Simulation summary

According to r²SCAN, tantalum disilicide [P6_222, no. 180] (C40 structure, (11-20)[0001] shear, all other stress components relaxed) has a length of the most stretched Si–Si bond at 0% shear strain of 2.547 angstrom, a length of the most stretched Si–Si bond at 1.4% shear strain of 2.557 angstrom, a length of the most stretched Si–Si bond at 3.5% shear strain of 2.572 angstrom, a length of the most stretched Si–Si bond at 7% shear strain of 2.597 angstrom, a length of the most stretched Si–Si bond at 10.5% shear strain of 2.625 angstrom and a length of the most stretched Si–Si bond at 14% shear strain of 2.655 angstrom. At the RPBE//rev-vdW-DF2 level, the reaction Co(tmeda)Cl2(g) + H2O2(g) → Co(s) + tmeda(g) + O2(g) + 2 HCl(g) (tmeda: tetramethylethylenediamine) (remark: this method missed its lab check, putting depositions too far uphill) shows a ΔEel for the reaction of 1.72 eV, a ΔrG at 200 °C, pi = 1 bar for every gas of 0.14 eV, a ΔrG at 300 °C, pi = 1 bar for every gas of -0.12 eV and a ΔrG at 400 °C, pi = 1 bar for every gas of -0.38 eV. At the rev-vdW-DF2 level, an adlayer of atomic O on Al/Cu-terminated θ-CuAl2(101) (1.41 nm² cell) (remark: lies above a mixture of thinner and denser layers in rev-vdW-DF2) shows a WF at 2.1 per nm² of 4.63 eV, a mean Bader partial charge summed over each adsorbate, at 2.1 adsorbates per square nanometer of -1.72 e, a WF at 4.3 per nm² of 4.64 eV and a mean Bader partial charge summed over each adsorbate, at 4.3 adsorbates per square nanometer of -1.71 e. According to HSE06, Au on Hf's site in HfZrO4 [Pc] (polar orthorhombic phase, Hf and Zr in alternate (001) planes, charge 0, spin 1/2, about C1 symmetry, nucleus: O with 1 Au at 2.05 Å, 1 Hf at 2.19 Å and 2 Zr at 2.20 to 2.32 Å, 2.56 Å from the atom with the most spin) has a p-projected spin magnetization within the atom's PAW sphere of 0.029 electrons. According to harmonic transition-state theory on rev-vdW-DF2, the fragmentation of surface-bound SiH3N(CH3)2 into N(CH3)2 and SiH3 adsorbates on Si-terminated NbSi2(10-12) after preadsorption of 9.1 × 10¹⁴ Cl atoms/cm² (slab area 1.53 × 10⁻¹⁴ cm² per cell) (remark: this method missed its lab check on clean surfaces' barriers; the surface itself rearranges; an adsorbed state may be short-lived; the layer has a lower arrangement that the search missed; the layer rearranges into a higher form than its reference, and a lower one may exist; the search may have missed a lower arrangement of the layer; may include a further rebuilding of the surface; may be too fast, as any rise to the separated fragments isn't counted) has a decadic logarithm of the forward rate coefficient in s⁻¹ at 200 °C of -1.9, a decadic logarithm of the forward rate coefficient in s⁻¹ at 300 °C of 0.1 and a decadic logarithm of the forward rate coefficient in s⁻¹ at 400 °C of 1.5. According to rev-vdW-DF2, SiClI2/Mo5Si3(110) (Si-terminated) has a shortest silicon-silicon bond from adsorbate to surface of 2.54 angstrom, a smallest bond length between I of the adsorbate and Mo of the surface of 2.81 angstrom, a Cl–Si bond distance in the adsorbate of 2.17 angstrom and a Si–I bond distance in the adsorbate of 2.89 angstrom. According to r²SCAN, an O atom (bonded to 1 In and 2 Ga; 2.60 Å from the defect) at interstitial H (charge -1; as a hydroxyl; nearest metals Ga at 2.6 Å, Ga at 2.7 Å, In at 2.7 Å, In at 2.8 Å and In at 3.2 Å) in amorphous In-Ga-Zn oxide (In:Ga:Zn = 3:1:1) (remark: not checked against measurements; a learned potential made the glass; metals trap two of the electrons, and in HSE06 such forms are almost never as stable as charge +1; without the cell's charged background, about 0.2 eV higher per unit of positive charge; with the core hole its sign may differ) has an O 1s binding energy shift in the initial-state approximation, relative to the O mean in the pristine film of -0.16 eV and an O 1s BE shift (initial state only, same atom, defective minus pristine) of -0.18 eV. At the r²SCAN+rVV10 level, Cl2 on F-terminated monoclinic ZrO2(-111), 18.0 F per nm² (molecular adsorption, coverage 0.75 nm⁻²) (remark: the surface is metastable, as it has a lower form) shows a shortest Cl_ads–Zr_surf bond distance of 3.34 angstrom and a largest-magnitude change in Cl-Cl bond length on adsorption (signed) of 0.003 angstrom. At the PBE0-D3(BJ) on r²SCAN+rVV10 geometries level, the reaction Zn-O + HF → Zn-F + H-O of one molecule with one Zn-O bond in Zn2SiO4 glass (for a single typical 1.95 Å bond, target Zn 4-fold coordinated by O, leaving O attached to 1 Si and 2 Zn at 109° and 135° to the bond) (remark: not checked against measurements; a learned potential made the glass; the search is unsure in glasses with a metal) shows a reactant complex energy with respect to the isolated molecule and the empty glass of -0.21 eV. At the rev-vdW-DF2 on r²SCAN+rVV10 geometries level, the reaction Si-H + H2 → Si-H + H2 of one molecule with one Si-H bond in hydrogenated amorphous silicon carbonitride (SiCN:H) with 21% H (modelled as Si46N32C26H28) (at one 1.49 Å bond picked as typical, with the attacked Si bonded to 1 H, 2 N and 1 C, and the leaving H to 1 Si) (remark: not checked against measurements; the glass is a bond-switching model; this glass's gap and easiest reactions may be those of defects) shows a reactant complex energy with respect to the isolated molecule and the empty glass of -0.18 eV. At the detailed balance with unit sticking on RPBE//rev-vdW-DF2 level, CH3N(CH3)CH2C(CH3)O/Ni2Al3(10-11) (Al-terminated) (remark: the same calculation in rev-vdW-DF2 missed its lab check on binding energies) shows a log10(k_des/s⁻¹) at 200 °C of 2.8, a log10(k_des/s⁻¹) at 300 °C of 5.8 and a log10(k_des/s⁻¹) at 400 °C of 7.9. At the r²SCAN level, near-interface C_O in an a-HfO2/a-In3GaZn2O8 stack (2.5 Å from interface 1 on the amorphous In3GaZn2O8 side) (remark: one site in one model; one charge is only metastable; the glass itself may hold the carrier; the same calculation in HSE06 missed its lab check) shows a thermodynamic transition level ε(-1/-2) relative to the valence band maximum of amorphous In3GaZn2O8 of 1.52 eV. At the HSE06 on r²SCAN+rVV10 geometries level, orthorhombic antipolar ZrO2 (space group No. 61, Pbca) containing neodymium on 6.25% of its cation sites and charge-balancing oxygen vacancies on 1.56% of its O sites (coherent with the (001) plane of the polar phase at +2% biaxial strain, in its own most stable orientation, one SQS supercell (Zr30Nd2O63)) (remark: not checked against measurements; 4f levels left out) shows a shift of the highest occupied level from its position in the polar Pca2_1 film, using anion alignment of -0.06 eV and a conduction-band-minimum shift from the polar Pca21 film's value, anion-aligned of 0.16 eV. According to r²SCAN+rVV10, the band of the Si-Cl stretch of Cl bonded to Si (mixed with the motion of the slab's own bonds; one mode per cell) at the reacting site after the step SiCl4(g) → SiCl3* + Cl* (at two bonded surface atoms (bare Si and bare Si)) on otherwise hydrogen-covered silicon (110) face (computational cell 1.3 nm² in area) (remark: the product may have lower forms) has a harmonic frequency of 510 cm-1 and a harmonic frequency with H replaced by D of 520 cm-1. According to r²SCAN, a Zn atom (bonded to 4 O at 1.92 to 2.08 Å) in amorphous indium-zinc oxide (5:1 In:Zn) (undefected host, quenched structure no. 7) (remark: such values missed their lab check; a learned potential made the glass; the sign means little, as η is near 1) has a zinc-67 quadrupolar coupling C_Q of 28.6 MHz and an electric field gradient asymmetry parameter of 0.95. According to rev-vdW-DF2, an ordered monolayer of the phosphonic acid C6H6F9O3P (R-PO(OH)2 → RPO3H* + H*, R = 1H,1H,2H,2H-perfluorohexyl, H* on a surface anion) on bare anatase TiO2(101) (2.58 molecules per nm², 1 per cell) (remark: this kind of calculation missed its lab check; such tilts were far too large) has a cant angle of the chains from the surface normal of 57 °.